Computed values

We ran mTASK on BaZnOSe in P3m1 and found that its electron effective mass m* is 0.25 m_e.